{"compound": "Zr₂Re₇N₁₄", "space_group": "#20", "method": "r2SCAN", "formation energy [eV per atom]": -0.50}